DFT results

Within MACE-MPA-0 (machine-learned potential), orthorhombic TaMnNi5Rh [Pmmm, No. 47] is found to have a volume per atom of 12 Å3/atom.
Within HSE06 hybrid DFT, sulfur on the nitrogen site (site 3 of 7) in monoclinic ScGa3Al3N7 [Cm, No. 8] (substitution level 1/21) is found to have a theoretical maximum bandgap in the neighbourhood of the Fermi energy of 2.762 eV, a theoretical electronic gap between occupied and empty levels of 0.828 eV, a net spin magnetization integrated over the cell of 1 μ_B and a maximum site-projected spin moment of 0.089 μ_B.